DFT results

formula & space group & case & method & result \\
\hline
ZrLiSi & P$\bar{6}$m2 & - & r2SCAN meta-GGA & average DOS within approximately ±0.2 eV of the Fermi level 0.592 states/eV per atom; average v$_{F}$ 2.852 10⁵ m/s; Drude ħω_p (rms average over x, y and z) 3.091 eV; in-plane Drude plasma frequency 2.521 eV; Drude plasma energy ħω_p along the c axis 3.993 eV; direction-averaged ρλ 17.41 10⁻¹⁶ Ω m² \\
MoTiSiGe$_{3}$ & C2 & biaxially strained by -2.25% in the (010) plane & optB88-vdW & average DOS within approximately ±0.2 eV of the Fermi level 0.351 states/eV per atom; energy difference ΔE with respect to the unstrained lattice 14.28 meV per atom; average in-plane normal stress (+ tensile, − compressive) -7.050 GPa \\
GaSH & P$\bar{6}$m2 & - & HISS & average DOS within approximately ±0.2 eV of the Fermi level 0.184 states/eV per atom; average v$_{F}$ 8.872 10⁵ m/s \\
CdLa$_{2}$N$_{2}$ & I4/mmm & - & WC & average DOS within approximately ±0.2 eV of the Fermi level 0.306 states/eV per atom \\
SrCuPtGe$_{2}$ & I$\bar{4}$m2 & - & optB88-vdW & average DOS within approximately ±0.2 eV of the Fermi level 0.485 states/eV per atom \\
TaAg$_{2}$In & F$\bar{4}$3m & - & DFT-LDA & average DOS within approximately ±0.2 eV of the Fermi level 0.637 states/eV per atom; average v$_{F}$ 3.066 10⁵ m/s \\
NbMoVCrC2 & P4mm & - & DFT (PBEsol) & average DOS within approximately ±0.2 eV of the Fermi level 0.530 states/eV per atom; G$_{H}$ 161.3 GPa; Young's modulus (Voigt–Reuss–Hill average) 405.6 GPa; elastic tensor component C$_{11}$ 478.8 GPa; elastic tensor component C$_{12}$ 235.9 GPa; elastic tensor component C$_{13}$ 145.6 GPa \\
SrYAl4 & F-43m & +0.5% biaxial strain in the (110) plane & r²SCAN+SOC & average DOS within approximately ±0.2 eV of the Fermi level 0.542 states/eV per atom; energy difference ΔE with respect to the unstrained lattice 0.507 meV per atom; average in-plane normal stress (+ tensile, − compressive) 0.718 GPa \\
SnMoS$_{4}$ & Cm & biaxially strained by +4.5% in the (100) plane & TM & average DOS within approximately ±0.2 eV of the Fermi level 0.367 states/eV per atom \\
BaSr2CaPt & P4/mmm & - & AM05 & average DOS within approximately ±0.2 eV of the Fermi level 0.713 states/eV per atom \\
La$_{2}$Ni$_{2}$GaAs & P$\bar{6}$m2 & - & r2SCAN meta-GGA & average DOS within approximately ±0.2 eV of the Fermi level 0.733 states/eV per atom; Drude ħω_p (rms average over x, y and z) 3.293 eV; in-plane Drude plasma frequency 3.759 eV; Drude plasma energy ħω_p along the c axis 2.067 eV; direction-averaged ρλ 16.95 10⁻¹⁶ Ω m²; basal-plane ρλ 14.53 10⁻¹⁶ Ω m² \\
HfTiSi & P4/nmm & +2.4% uniaxial strain along [110] & WC & average DOS within approximately ±0.2 eV of the Fermi level 0.825 states/eV per atom \\
HfCuNiAl & P63mc & - & AM05 & average DOS within approximately ±0.2 eV of the Fermi level 0.567 states/eV per atom \\
MgCu$_{5}$ & P$\bar{6}$2m & - & TM & average DOS within approximately ±0.2 eV of the Fermi level 0.300 states/eV per atom \\
FeCo2PtN & P4/mmm & - & r2SCAN meta-GGA & average DOS within approximately ±0.2 eV of the Fermi level 0.544 states/eV per atom; electron spin polarization in an energy window around E$_{F}$ -70.06 %; largest single-site spin moment (m$_{max}$) 2.918 μ_B \\
CaPtGe & P63/mmc & - & DFT (PBEsol) & average DOS within approximately ±0.2 eV of the Fermi level 0.492 states/eV per atom; Drude ħω_p (rms average over x, y and z) 5.566 eV; in-plane Drude plasma frequency 5.756 eV; Drude plasma energy ħω_p along the c axis 5.164 eV; direction-averaged ρλ 11.89 10⁻¹⁶ Ω m²; basal-plane ρλ 11.70 10⁻¹⁶ Ω m² \\